Relaxed structures from a DFT study of P substituting for Al at the coincidence interface of RuAl(110) with N-terminated TiN(111)

They can include metastable forms and reference structures, such as a clean host or a free molecule. Learned potentials proposed many of the starting structures, and made any amorphous part.

A periodic cell (Al77N84PRu78Ti63), relaxed in r2SCAN with the first 68 atoms held:
303
Lattice="-2.9827 8.4365 0 -17.8964 -4.2182 0 0.0428 -0.6317 20.9972" pbc="T T T"
Ti -6.276 -0.769 17.341
Ti -1.321 0.802 17.264
Ti -15.205 1.019 17.34
Ti -4.257 1.421 17.283
Ti -18.213 1.636 17.342
Ti -11.225 5.445 17.327
Ti -3.301 6.458 17.33
Ti -16.229 -4.036 17.393
Ti -11.24 -2.417 17.398
Ti -17.233 -1.185 17.447
Ti -9.238 -0.168 17.371
Ti -12.188 0.432 17.402
Ti -7.21 2.055 17.411
Ti -16.2 3.789 17.416
Ti -5.223 4.242 17.444
Ti -8.235 4.855 17.353
Ti -6.272 7.06 17.384
Ti -14.247 -1.791 17.511
Ti -10.185 2.658 17.452
Ti -13.209 3.204 17.458
Ti -2.273 3.633 17.485
N -17.883 -4.485 18.329
N -19.894 1.172 18.316
N -3.921 3.05 18.325
N -17.866 3.3 18.32
N -6.909 3.782 18.322
N -18.877 -1.853 18.401
N -2.942 0.342 18.428
N -14.887 2.618 18.404
N -9.933 4.431 18.433
N -4.916 5.973 18.383
N -15.898 -2.361 18.492
N -10.828 -0.698 18.526
N -16.986 0.495 18.493
N -5.899 0.877 18.505
N -8.864 1.602 18.53
N -11.845 2.06 18.506
N -12.892 4.904 18.521
N -12.853 -2.908 18.565
N -7.933 -1.406 18.616
N -13.88 -0.031 18.613
N -7.905 6.545 18.618
Ru -12.301 -0.96 19.931
Ru -15.267 -0.964 19.99
Ru -9.402 -0.799 20.03
Ru -6.415 -0.804 19.986
Al -1.974 1.276 20.005
Ru -18.279 -0.886 20.083
Ru -3.489 -0.833 20.1
Al -13.861 1.266 20.127
Ru -9.4 3.31 20.069
Ru -12.399 3.364 20.076
Al -10.833 5.459 20.068
Al -16.813 -3.007 20.161
Al -10.811 -3.02 20.215
Al -19.839 1.221 20.199
Al -16.813 1.253 20.227
Al -10.934 1.277 20.153
Al -7.927 1.266 20.227
Al -4.974 1.277 20.187
Ru -18.278 3.332 20.22
Ru -3.528 3.348 20.229
Ru -15.349 3.351 20.187
Ru -6.46 3.392 20.171
Al -7.901 5.463 20.235
Al -4.966 5.511 20.235
Ru -3.383 7.598 20.181
Al -13.825 -3.034 20.267
Ru -15.413 -2.35 1.222
Ru -18.413 -2.348 1.171
Ru -12.385 -2.328 1.231
Al -13.908 -0.253 1.242
Al -16.877 -0.248 1.249
Ru -15.366 1.839 1.182
Ru -12.413 1.841 1.158
Ru -9.448 1.841 1.208
Ru -18.373 1.872 1.209
Ru -6.46 1.872 1.219
Ru -3.457 1.901 1.183
Al -13.868 3.978 1.247
Al -10.92 3.973 1.206
Ru -12.386 6.119 1.185
Ru -9.463 6.103 1.155
Ru -6.48 6.101 1.247
Ru -3.48 6.092 1.212
Al -10.933 -0.238 1.266
Al -7.915 -0.233 1.278
Al -4.966 -0.223 1.273
Al -2.03 -0.231 1.258
Al -19.902 3.98 1.309
Al -16.863 3.98 1.317
Al -7.979 3.979 1.275
Al -4.988 3.995 1.348
Al -1.938 3.993 1.266
Al -16.915 -2.338 3.348
Al -10.901 -2.345 3.337
Ru -15.396 -0.243 3.336
Ru -12.42 -0.236 3.346
Al -19.877 1.889 3.341
Al -16.886 1.879 3.327
Al -13.904 1.873 3.319
Al -10.936 1.87 3.327
Al -7.938 1.876 3.343
Al -4.95 1.887 3.337
Al -1.985 1.887 3.34
Ru -12.405 3.979 3.319
Ru -9.451 3.983 3.331
Al -10.92 6.094 3.328
Al -7.97 6.096 3.332
Al -4.964 6.1 3.345
Al -13.914 -2.345 3.356
Ru -18.389 -0.236 3.352
Ru -9.428 -0.235 3.359
Ru -6.449 -0.228 3.352
Ru -3.477 -0.22 3.36
Ru -0.514 -0.21 3.357
Ru -18.38 4.002 3.368
Ru -15.382 3.985 3.355
Ru -6.47 3.987 3.376
Ru -3.458 3.992 3.373
Ru -12.41 -2.337 5.441
Ru -9.429 -2.34 5.447
Al -16.897 -0.164 5.415
Ru -15.402 1.898 5.449
Ru -12.432 1.884 5.429
Ru -9.421 1.887 5.426
Al -19.886 3.953 5.41
Ru -9.441 6.1 5.448
Ru -6.458 6.11 5.443
Ru -18.346 -2.318 5.542
Ru -15.464 -2.329 5.529
Al -13.924 -0.232 5.462
Al -10.927 -0.224 5.456
Al -7.919 -0.223 5.469
Al -4.97 -0.222 5.473
Al -1.995 -0.209 5.468
Ru -18.386 1.897 5.465
Ru -6.438 1.888 5.47
Ru -3.48 1.896 5.47
Al -16.884 4.009 5.477
Al -13.898 3.997 5.471
Al -10.942 3.986 5.461
Al -7.949 3.996 5.46
Al -4.956 4 5.473
Al -1.983 4 5.481
Ru -3.481 6.109 5.466
P -16.934 -2.314 7.454
Al -13.819 -2.321 7.516
Al -10.888 -2.336 7.544
Al -16.927 1.916 7.549
Al -13.959 1.87 7.524
Al -10.897 1.879 7.458
Al -7.907 1.89 7.526
Al -2.099 1.899 7.549
Al -10.924 6.09 7.529
Al -7.973 6.099 7.522
Al -4.943 6.129 7.54
Ru -15.463 -0.262 7.58
Ru -3.497 -0.256 7.612
Ru -18.386 -0.227 7.598
Ru -12.418 -0.208 7.587
Ru -9.41 -0.234 7.554
Ru -6.426 -0.237 7.645
Ru -0.475 -0.162 7.564
Al -19.876 1.914 7.55
Al -4.97 1.897 7.59
Ru -15.387 3.994 7.627
Ru -12.436 3.968 7.619
Ru -9.425 3.997 7.582
Ru -6.434 4.033 7.593
Ru -3.472 4.043 7.646
Ru -18.418 4.065 7.576
Ru -18.353 -2.291 9.506
Ru -15.567 -2.302 9.458
Ru -12.453 -2.35 9.639
Al -10.88 -0.266 9.554
Al -13.931 -0.227 9.59
Al -7.942 -0.232 9.565
Al -2.029 -0.163 9.568
Al -16.937 -0.131 9.606
Ru -9.378 1.839 9.629
Ru -12.328 1.881 9.568
Al -10.875 3.948 9.604
Al -19.933 4.018 9.58
Al -7.908 3.966 9.574
Al -16.948 4.055 9.644
Ru -9.371 -2.369 9.703
Al -5.013 -0.231 9.722
Ru -15.429 1.923 9.681
Ru -6.437 1.92 9.724
Ru -3.441 1.864 9.72
Al -4.913 3.954 9.652
Al -1.98 3.975 9.661
Ru -18.486 1.994 9.765
Al -13.871 3.973 9.779
Ru -9.432 6.027 9.809
Ru -6.44 6.042 9.763
Ru -3.555 6.202 9.87
N -7.936 -1.333 11.175
N -19.84 1.012 11.185
N -7.913 6.607 11.185
N -18.831 -1.65 11.348
N -2.939 0.303 11.268
N -3.989 3.15 11.291
N -17.831 3.339 11.303
N -6.979 3.599 11.272
N -9.943 4.327 11.284
N -5.018 5.885 11.27
N -2.973 8.069 11.269
N -15.847 -2.333 11.431
N -10.933 -0.777 11.396
N -16.763 0.467 11.376
N -5.906 0.774 11.355
N -14.863 2.829 11.396
N -12.902 4.863 11.363
N -12.878 -2.981 11.471
N -13.849 -0.184 11.475
N -8.93 1.417 11.473
N -11.922 2.146 11.473
Ti -17.52 -2.815 12.336
Ti -10.619 0.958 12.348
Ti -13.569 1.568 12.319
Ti -2.612 1.997 12.332
Ti -5.649 2.544 12.342
Ti -19.468 2.753 12.3
Ti -14.525 -3.424 12.418
Ti -9.57 -1.857 12.415
Ti -15.515 -0.669 12.447
Ti -7.605 0.347 12.445
Ti -16.498 2.164 12.368
Ti -8.631 3.147 12.383
Ti -3.644 4.767 12.391
Ti -6.601 5.367 12.424
Ti -4.595 7.616 12.391
Ti -12.542 -1.26 12.461
Ti -4.612 -0.241 12.464
Ti -18.51 -0.055 12.46
Ti -11.586 3.781 12.506
Ti -14.52 4.396 12.537
Ti -9.562 5.973 12.455
N -1.306 0.835 13.631
N -18.189 1.648 13.637
N -2.289 3.649 13.644
N -5.275 4.225 13.637
N -3.285 6.444 13.612
N -6.273 7.032 13.639
N -16.217 -4.022 13.668
N -11.218 -2.38 13.746
N -14.208 -1.813 13.745
N -17.192 -1.199 13.684
N -6.273 -0.797 13.682
N -9.249 -0.192 13.713
N -12.22 0.422 13.738
N -15.195 1.035 13.702
N -4.28 1.439 13.651
N -7.258 2.019 13.679
N -10.237 2.623 13.713
N -13.209 3.223 13.742
N -16.2 3.83 13.737
N -8.25 4.831 13.65
N -11.226 5.461 13.69
Ti -17.86 -4.548 14.812
Ti -2.971 0.258 14.841
Ti -15.883 -2.312 14.928
Ti -18.874 -1.723 14.864
Ti -7.903 -1.327 14.907
Ti -10.86 -0.726 14.926
Ti -13.872 -0.138 14.937
Ti -16.865 0.486 14.898
Ti -5.946 0.875 14.886
Ti -19.86 1.104 14.862
Ti -8.913 1.493 14.927
Ti -11.898 2.094 14.937
Ti -14.86 2.697 14.93
Ti -3.937 3.103 14.855
Ti -17.85 3.281 14.872
Ti -6.927 3.705 14.869
Ti -9.896 4.326 14.906
Ti -4.98 5.924 14.868
Ti -7.939 6.527 14.888
Ti -12.889 -2.911 14.981
Ti -12.873 4.94 14.952
N -1.641 -0.854 16.045
N -14.532 -3.439 16.128
N -17.533 -2.855 16.061
N -4.614 -0.26 16.102
N -18.535 -0.066 16.1
N -7.59 0.369 16.145
N -13.545 1.543 16.148
N -2.628 1.975 16.051
N -16.538 2.158 16.107
N -5.605 2.577 16.08
N -19.528 2.789 16.051
N -8.581 3.183 16.115
N -11.556 3.762 16.139
N -3.619 4.774 16.056
N -6.593 5.393 16.079
N -9.566 5.999 16.111
N -9.566 -1.831 16.154
N -12.554 -1.251 16.19
N -15.543 -0.681 16.167
N -10.564 0.974 16.159
N -14.526 4.359 16.158

A periodic cell (Al77N84PRu78Ti63), relaxed in r2SCAN with the first 68 atoms held:
303
Lattice="-2.9827 8.4365 0 -17.8964 -4.2182 0 0.0428 -0.6317 20.9972" pbc="T T T"
Ti -6.276 -0.769 17.341
Ti -1.321 0.802 17.264
Ti -15.205 1.019 17.34
Ti -4.257 1.421 17.283
Ti -18.213 1.636 17.342
Ti -11.225 5.445 17.327
Ti -3.301 6.458 17.33
Ti -16.229 -4.036 17.393
Ti -11.24 -2.417 17.398
Ti -17.233 -1.185 17.447
Ti -9.238 -0.168 17.371
Ti -12.188 0.432 17.402
Ti -7.21 2.055 17.411
Ti -16.2 3.789 17.416
Ti -5.223 4.242 17.444
Ti -8.235 4.855 17.353
Ti -6.272 7.06 17.384
Ti -14.247 -1.791 17.511
Ti -10.185 2.658 17.452
Ti -13.209 3.204 17.458
Ti -2.273 3.633 17.485
N -17.883 -4.485 18.329
N -19.894 1.172 18.316
N -3.921 3.05 18.325
N -17.866 3.3 18.32
N -6.909 3.782 18.322
N -18.877 -1.853 18.401
N -2.942 0.342 18.428
N -14.887 2.618 18.404
N -9.933 4.431 18.433
N -4.916 5.973 18.383
N -15.898 -2.361 18.492
N -10.828 -0.698 18.526
N -16.986 0.495 18.493
N -5.899 0.877 18.505
N -8.864 1.602 18.53
N -11.845 2.06 18.506
N -12.892 4.904 18.521
N -12.853 -2.908 18.565
N -7.933 -1.406 18.616
N -13.88 -0.031 18.613
N -7.905 6.545 18.618
Ru -12.301 -0.96 19.931
Ru -15.267 -0.964 19.99
Ru -9.402 -0.799 20.03
Ru -6.415 -0.804 19.986
Al -1.974 1.276 20.005
Ru -18.279 -0.886 20.083
Ru -3.489 -0.833 20.1
Al -13.861 1.266 20.127
Ru -9.4 3.31 20.069
Ru -12.399 3.364 20.076
Al -10.833 5.459 20.068
Al -16.813 -3.007 20.161
Al -10.811 -3.02 20.215
Al -19.839 1.221 20.199
Al -16.813 1.253 20.227
Al -10.934 1.277 20.153
Al -7.927 1.266 20.227
Al -4.974 1.277 20.187
Ru -18.278 3.332 20.22
Ru -3.528 3.348 20.229
Ru -15.349 3.351 20.187
Ru -6.46 3.392 20.171
Al -7.901 5.463 20.235
Al -4.966 5.511 20.235
Ru -3.383 7.598 20.181
Al -13.825 -3.034 20.267
Ru -18.411 -2.344 1.167
Ru -15.411 -2.343 1.218
Ru -12.382 -2.321 1.228
Al -16.876 -0.241 1.244
Al -13.907 -0.246 1.245
Ru -15.363 1.847 1.183
Ru -12.411 1.847 1.159
Ru -9.445 1.847 1.209
Ru -18.371 1.876 1.208
Ru -6.456 1.876 1.219
Ru -3.455 1.906 1.182
Al -13.864 3.984 1.244
Al -10.914 3.978 1.202
Ru -12.382 6.123 1.183
Ru -9.458 6.109 1.153
Ru -6.476 6.106 1.248
Ru -3.477 6.093 1.212
Al -10.925 -0.233 1.26
Al -7.912 -0.228 1.278
Al -4.963 -0.218 1.272
Al -2.025 -0.227 1.259
Al -19.899 3.984 1.307
Al -16.867 3.986 1.314
Al -7.975 3.984 1.275
Al -4.986 3.999 1.348
Al -1.932 3.997 1.27
Al -16.912 -2.329 3.327
Al -13.896 -2.328 3.337
Al -10.896 -2.335 3.334
Ru -15.406 -0.212 3.336
Ru -12.403 -0.214 3.338
Al -19.87 1.898 3.34
Al -16.875 1.896 3.335
Al -13.898 1.886 3.333
Al -10.931 1.881 3.332
Al -7.93 1.884 3.341
Al -4.943 1.895 3.341
Al -1.985 1.894 3.33
Ru -15.381 3.99 3.343
Ru -12.392 3.983 3.31
Ru -9.443 3.992 3.33
Al -10.911 6.103 3.324
Al -7.964 6.103 3.332
Al -4.957 6.106 3.346
Ru -18.374 -0.217 3.358
Ru -9.423 -0.226 3.359
Ru -6.441 -0.219 3.352
Ru -3.473 -0.214 3.357
Ru -0.504 -0.211 3.357
Ru -18.379 4.008 3.369
Ru -6.462 3.994 3.377
Ru -3.452 3.999 3.374
Ru -18.396 -2.307 5.45
Ru -15.394 -2.317 5.438
Ru -9.414 -2.321 5.446
Al -13.904 -0.256 5.399
Ru -9.418 1.902 5.418
Al -13.884 4.06 5.394
Ru -9.435 6.114 5.447
Ru -6.452 6.12 5.442
Ru -12.395 -2.318 5.451
Al -16.881 -0.196 5.48
Al -10.921 -0.203 5.456
Al -7.91 -0.203 5.469
Al -4.964 -0.209 5.475
Al -1.995 -0.203 5.467
Ru -18.369 1.907 5.451
Ru -15.343 1.912 5.522
Ru -12.462 1.904 5.495
Ru -6.431 1.903 5.473
Ru -3.476 1.908 5.48
Al -19.876 4.016 5.461
Al -16.86 4.011 5.463
Al -10.936 3.999 5.456
Al -7.943 4.009 5.459
Al -4.945 4.016 5.477
Al -1.974 4.02 5.49
Ru -3.465 6.125 5.461
P -13.908 1.897 7.44
Al -16.892 -2.278 7.472
Al -13.869 -2.295 7.497
Al -10.878 -2.314 7.535
Al -10.82 1.897 7.468
Al -7.903 1.905 7.528
Al -10.924 6.1 7.529
Al -7.964 6.117 7.522
Al -4.943 6.129 7.538
Ru -18.391 -0.17 7.633
Ru -9.406 -0.224 7.557
Ru -6.422 -0.223 7.648
Ru -3.493 -0.237 7.614
Ru -0.506 -0.205 7.576
Ru -15.343 -0.099 7.595
Ru -12.442 -0.125 7.568
Al -19.869 1.931 7.552
Al -16.98 1.931 7.56
Al -4.96 1.911 7.595
Al -2.019 1.911 7.551
Ru -12.472 3.927 7.591
Ru -18.355 4.046 7.578
Ru -15.324 3.965 7.579
Ru -9.425 4.021 7.578
Ru -6.432 4.043 7.595
Ru -3.466 4.05 7.649
Al -10.896 -0.233 9.548
Ru -12.374 1.918 9.499
Ru -15.223 2.016 9.507
Al -19.91 4.084 9.536
Ru -18.381 -2.279 9.597
Ru -15.473 -2.27 9.565
Ru -12.444 -2.34 9.59
Al -13.882 -0.268 9.638
Al -7.937 -0.207 9.571
Al -16.865 -0.119 9.595
Al -2.028 -0.148 9.577
Ru -9.372 1.863 9.637
Al -10.883 3.965 9.587
Al -7.904 3.983 9.574
Al -16.899 4.054 9.639
Ru -9.36 -2.342 9.7
Al -5.006 -0.213 9.727
Ru -6.431 1.938 9.727
Ru -3.439 1.881 9.717
Al -4.904 3.975 9.656
Al -1.979 4.001 9.662
Ru -18.457 2.022 9.782
Al -13.843 4.082 9.823
Ru -9.426 6.04 9.806
Ru -6.433 6.059 9.763
Ru -3.532 6.226 9.879
N -7.937 -1.327 11.171
N -1.947 5.23 11.194
N -7.917 6.603 11.191
N -2.982 8.088 11.242
N -2.955 0.304 11.268
N -3.994 3.15 11.296
N -17.824 3.343 11.306
N -6.983 3.598 11.273
N -9.95 4.32 11.276
N -5.016 5.88 11.265
N -12.856 -2.995 11.447
N -18.855 -1.665 11.404
N -10.93 -0.77 11.387
N -16.821 0.41 11.41
N -5.912 0.774 11.356
N -11.943 2.137 11.436
N -14.877 2.787 11.367
N -12.903 4.867 11.377
N -15.868 -2.347 11.478
N -13.869 -0.17 11.5
N -8.935 1.408 11.475
Ti -10.632 0.964 12.34
Ti -13.575 1.566 12.343
Ti -2.631 1.994 12.344
Ti -16.512 2.137 12.313
Ti -5.657 2.541 12.343
Ti -19.487 2.754 12.276
Ti -14.516 -3.436 12.408
Ti -17.529 -2.825 12.38
Ti -9.575 -1.861 12.419
Ti -12.537 -1.269 12.442
Ti -7.609 0.343 12.449
Ti -8.636 3.145 12.379
Ti -3.656 4.762 12.401
Ti -6.608 5.367 12.419
Ti -4.601 7.611 12.387
Ti -15.529 -0.671 12.458
Ti -4.619 -0.245 12.468
Ti -18.518 -0.065 12.482
Ti -11.591 3.771 12.494
Ti -9.568 5.969 12.452
Ti -14.541 4.381 12.557
N -1.317 0.826 13.643
N -18.198 1.646 13.637
N -5.283 4.225 13.639
N -8.254 4.829 13.648
N -3.286 6.446 13.606
N -6.278 7.03 13.637
N -16.218 -4.029 13.675
N -11.225 -2.384 13.739
N -14.205 -1.82 13.747
N -17.201 -1.205 13.709
N -6.28 -0.801 13.683
N -9.253 -0.195 13.714
N -12.221 0.416 13.736
N -15.204 1.029 13.708
N -4.291 1.437 13.658
N -7.264 2.017 13.68
N -10.243 2.619 13.706
N -13.21 3.215 13.737
N -2.304 3.647 13.658
N -16.201 3.819 13.727
N -11.231 5.456 13.685
Ti -17.863 -4.554 14.816
Ti -2.974 0.255 14.842
Ti -15.884 -2.317 14.938
Ti -18.888 -1.725 14.879
Ti -7.908 -1.33 14.905
Ti -10.865 -0.732 14.922
Ti -13.866 -0.144 14.937
Ti -16.865 0.484 14.901
Ti -5.953 0.873 14.889
Ti -19.871 1.107 14.865
Ti -8.918 1.491 14.926
Ti -11.901 2.093 14.933
Ti -14.866 2.69 14.932
Ti -3.945 3.101 14.862
Ti -17.851 3.28 14.864
Ti -6.93 3.703 14.867
Ti -9.902 4.322 14.902
Ti -12.875 4.931 14.948
Ti -4.985 5.925 14.867
Ti -7.943 6.526 14.887
Ti -12.89 -2.912 14.982
N -1.644 -0.856 16.047
N -14.532 -3.442 16.128
N -17.534 -2.858 16.064
N -4.617 -0.262 16.103
N -18.538 -0.066 16.102
N -7.594 0.367 16.144
N -13.546 1.54 16.147
N -2.634 1.972 16.057
N -16.541 2.157 16.108
N -5.612 2.576 16.082
N -19.53 2.787 16.052
N -8.585 3.182 16.113
N -11.558 3.76 16.139
N -3.623 4.774 16.059
N -6.597 5.393 16.079
N -9.568 5.997 16.109
N -9.568 -1.833 16.152
N -12.554 -1.253 16.189
N -15.544 -0.681 16.168
N -10.566 0.972 16.157
N -14.528 4.356 16.157

A periodic cell (Al77N84PRu78Ti63), relaxed in r2SCAN with the first 68 atoms held:
303
Lattice="-2.9827 8.4365 0 -17.8964 -4.2182 0 0.0428 -0.6317 20.9972" pbc="T T T"
Ti -6.276 -0.769 17.341
Ti -1.321 0.802 17.264
Ti -15.205 1.019 17.34
Ti -4.257 1.421 17.283
Ti -18.213 1.636 17.342
Ti -11.225 5.445 17.327
Ti -3.301 6.458 17.33
Ti -16.229 -4.036 17.393
Ti -11.24 -2.417 17.398
Ti -17.233 -1.185 17.447
Ti -9.238 -0.168 17.371
Ti -12.188 0.432 17.402
Ti -7.21 2.055 17.411
Ti -16.2 3.789 17.416
Ti -5.223 4.242 17.444
Ti -8.235 4.855 17.353
Ti -6.272 7.06 17.384
Ti -14.247 -1.791 17.511
Ti -10.185 2.658 17.452
Ti -13.209 3.204 17.458
Ti -2.273 3.633 17.485
N -17.883 -4.485 18.329
N -19.894 1.172 18.316
N -3.921 3.05 18.325
N -17.866 3.3 18.32
N -6.909 3.782 18.322
N -18.877 -1.853 18.401
N -2.942 0.342 18.428
N -14.887 2.618 18.404
N -9.933 4.431 18.433
N -4.916 5.973 18.383
N -15.898 -2.361 18.492
N -10.828 -0.698 18.526
N -16.986 0.495 18.493
N -5.899 0.877 18.505
N -8.864 1.602 18.53
N -11.845 2.06 18.506
N -12.892 4.904 18.521
N -12.853 -2.908 18.565
N -7.933 -1.406 18.616
N -13.88 -0.031 18.613
N -7.905 6.545 18.618
Ru -12.301 -0.96 19.931
Ru -15.267 -0.964 19.99
Ru -9.402 -0.799 20.03
Ru -6.415 -0.804 19.986
Al -1.974 1.276 20.005
Ru -18.279 -0.886 20.083
Ru -3.489 -0.833 20.1
Al -13.861 1.266 20.127
Ru -9.4 3.31 20.069
Ru -12.399 3.364 20.076
Al -10.833 5.459 20.068
Al -16.813 -3.007 20.161
Al -10.811 -3.02 20.215
Al -19.839 1.221 20.199
Al -16.813 1.253 20.227
Al -10.934 1.277 20.153
Al -7.927 1.266 20.227
Al -4.974 1.277 20.187
Ru -18.278 3.332 20.22
Ru -3.528 3.348 20.229
Ru -15.349 3.351 20.187
Ru -6.46 3.392 20.171
Al -7.901 5.463 20.235
Al -4.966 5.511 20.235
Ru -3.383 7.598 20.181
Al -13.825 -3.034 20.267
Ru -18.414 -2.351 1.171
Ru -15.414 -2.355 1.221
Ru -12.384 -2.33 1.228
Al -13.911 -0.255 1.245
Al -16.873 -0.25 1.242
Ru -15.365 1.84 1.181
Ru -12.414 1.839 1.158
Ru -9.449 1.839 1.208
Ru -18.374 1.868 1.207
Ru -6.46 1.869 1.22
Ru -3.458 1.899 1.186
Al -13.867 3.977 1.246
Al -10.921 3.971 1.206
Ru -12.387 6.117 1.186
Ru -9.463 6.101 1.154
Ru -6.481 6.102 1.248
Ru -3.481 6.088 1.214
Al -10.931 -0.24 1.264
Al -7.915 -0.235 1.278
Al -4.97 -0.224 1.27
Al -2.029 -0.233 1.262
Al -19.901 3.975 1.306
Al -16.867 3.976 1.32
Al -7.978 3.979 1.277
Al -4.994 3.992 1.345
Al -1.938 3.989 1.269
Al -16.931 -2.346 3.34
Al -13.899 -2.349 3.338
Al -10.903 -2.348 3.339
Ru -18.376 -0.24 3.348
Ru -15.407 -0.24 3.338
Ru -12.417 -0.239 3.343
Al -19.878 1.88 3.342
Al -16.887 1.876 3.326
Al -13.905 1.867 3.321
Al -10.937 1.867 3.328
Al -7.939 1.874 3.34
Ru -12.408 3.975 3.321
Ru -9.453 3.98 3.331
Al -10.919 6.091 3.329
Al -7.97 6.093 3.334
Al -4.969 6.096 3.349
Ru -9.428 -0.239 3.359
Ru -6.448 -0.232 3.354
Ru -3.487 -0.214 3.356
Ru -0.505 -0.221 3.358
Al -4.946 1.885 3.351
Al -1.991 1.882 3.351
Ru -18.388 3.989 3.373
Ru -15.379 3.98 3.353
Ru -6.469 3.982 3.378
Ru -3.469 3.978 3.371
Ru -15.41 -2.338 5.42
Ru -12.404 -2.344 5.447
Ru -9.429 -2.348 5.445
Al -2.007 -0.276 5.414
Ru -15.412 1.882 5.448
Ru -12.433 1.879 5.43
Ru -9.421 1.878 5.425
Al -1.982 4.054 5.417
Ru -18.467 -2.326 5.542
Al -16.913 -0.23 5.467
Al -13.917 -0.233 5.457
Al -10.926 -0.231 5.456
Al -7.917 -0.231 5.471
Al -4.966 -0.224 5.475
Ru -18.382 1.901 5.462
Ru -6.435 1.879 5.464
Al -19.9 4.007 5.465
Al -16.872 4 5.478
Al -13.903 3.985 5.474
Al -10.941 3.98 5.461
Al -7.953 3.984 5.458
Al -4.951 3.989 5.472
Ru -9.439 6.094 5.451
Ru -6.468 6.097 5.455
Ru -3.478 6.105 5.471
Ru -3.428 1.888 5.579
Al -16.845 -2.322 7.478
Al -13.9 -2.329 7.497
Al -10.883 -2.345 7.543
Al -13.957 1.877 7.532
Al -10.899 1.867 7.453
Al -7.913 1.879 7.524
P -2.059 1.872 7.529
Al -10.924 6.08 7.53
Al -7.965 6.104 7.528
Al -4.951 6.104 7.54
Ru -18.466 -0.227 7.587
Ru -15.425 -0.211 7.587
Ru -12.416 -0.228 7.587
Ru -9.408 -0.243 7.555
Ru -3.464 -0.183 7.608
Ru -0.573 -0.175 7.573
Al -19.898 1.912 7.554
Al -16.93 1.89 7.555
Al -5.048 1.89 7.597
Ru -18.394 3.998 7.585
Ru -15.386 3.993 7.636
Ru -12.435 3.959 7.62
Ru -9.426 3.991 7.581
Ru -6.436 4.027 7.591
Ru -3.438 3.954 7.625
Ru -6.417 -0.251 7.653
Ru -18.511 -2.279 9.459
Al -19.961 4.088 9.542
Ru -12.469 -2.374 9.611
Ru -15.48 -2.312 9.596
Al -10.883 -0.289 9.558
Al -16.955 -0.23 9.558
Al -13.911 -0.21 9.591
Al -7.944 -0.245 9.563
Al -2.075 -0.24 9.626
Ru -9.386 1.829 9.627
Ru -12.318 1.872 9.567
Ru -3.403 1.881 9.624
Al -10.874 3.945 9.607
Al -7.922 3.949 9.569
Al -4.91 3.946 9.631
Al -16.945 4.02 9.641
Ru -9.378 -2.383 9.702
Al -4.997 -0.228 9.741
Ru -15.471 1.892 9.708
Ru -6.445 1.912 9.737
Al -2.011 4.032 9.694
Ru -18.496 1.987 9.779
Al -13.878 3.947 9.791
Ru -9.425 6.023 9.81
Ru -6.451 6.017 9.762
Ru -3.547 6.192 9.858
N -7.933 -1.335 11.176
N -19.847 1.034 11.206
N -7.911 6.609 11.188
N -18.835 -1.656 11.348
N -2.967 0.306 11.264
N -16.753 0.477 11.313
N -3.98 3.136 11.253
N -17.833 3.339 11.308
N -6.975 3.605 11.264
N -9.941 4.329 11.287
N -5.014 5.9 11.277
N -2.981 8.061 11.258
N -10.924 -0.77 11.406
N -5.898 0.775 11.362
N -14.858 2.836 11.396
N -12.9 4.863 11.368
N -12.868 -2.972 11.463
N -15.867 -2.329 11.491
N -13.844 -0.189 11.475
N -8.927 1.419 11.471
N -11.919 2.151 11.472
Ti -17.546 -2.82 12.334
Ti -10.614 0.961 12.349
Ti -13.565 1.569 12.311
Ti -2.629 1.996 12.322
Ti -5.646 2.547 12.341
Ti -19.467 2.766 12.309
Ti -14.512 -3.424 12.416
Ti -9.568 -1.855 12.415
Ti -7.6 0.349 12.44
Ti -16.496 2.162 12.355
Ti -8.629 3.149 12.383
Ti -3.648 4.772 12.39
Ti -6.602 5.369 12.421
Ti -4.586 7.601 12.415
Ti -12.536 -1.256 12.463
Ti -15.52 -0.656 12.452
Ti -4.612 -0.239 12.474
Ti -18.508 -0.05 12.454
Ti -11.583 3.783 12.509
Ti -14.518 4.399 12.536
Ti -9.563 5.974 12.456
N -1.309 0.839 13.63
N -18.186 1.648 13.632
N -2.289 3.65 13.637
N -5.273 4.225 13.633
N -8.249 4.832 13.65
N -3.284 6.441 13.616
N -6.273 7.031 13.643
N -16.219 -4.024 13.674
N -11.215 -2.38 13.749
N -14.205 -1.81 13.745
N -17.199 -1.192 13.682
N -6.275 -0.796 13.686
N -9.246 -0.191 13.714
N -12.219 0.425 13.738
N -15.198 1.039 13.698
N -4.282 1.442 13.651
N -7.256 2.02 13.676
N -10.235 2.624 13.713
N -13.208 3.224 13.743
N -16.2 3.833 13.736
N -11.225 5.462 13.692
Ti -17.861 -4.547 14.813
Ti -2.969 0.262 14.841
Ti -15.886 -2.311 14.928
Ti -18.876 -1.721 14.86
Ti -7.904 -1.326 14.908
Ti -10.86 -0.725 14.928
Ti -13.873 -0.136 14.936
Ti -16.869 0.489 14.898
Ti -5.945 0.878 14.886
Ti -19.865 1.107 14.858
Ti -8.911 1.495 14.925
Ti -11.899 2.093 14.936
Ti -14.86 2.697 14.929
Ti -3.935 3.104 14.852
Ti -17.85 3.28 14.867
Ti -6.926 3.706 14.866
Ti -9.894 4.326 14.907
Ti -4.981 5.922 14.869
Ti -7.936 6.528 14.888
Ti -12.889 -2.907 14.981
Ti -12.871 4.941 14.954
N -1.641 -0.855 16.046
N -14.532 -3.438 16.126
N -17.534 -2.854 16.06
N -4.614 -0.259 16.103
N -18.535 -0.065 16.098
N -7.589 0.371 16.144
N -13.545 1.544 16.148
N -2.629 1.977 16.05
N -16.539 2.159 16.107
N -5.604 2.579 16.078
N -19.528 2.789 16.051
N -8.58 3.183 16.115
N -11.556 3.762 16.14
N -3.619 4.774 16.056
N -6.593 5.393 16.081
N -9.565 6 16.111
N -9.565 -1.83 16.154
N -12.554 -1.25 16.189
N -15.544 -0.68 16.166
N -10.563 0.976 16.158
N -14.527 4.36 16.157
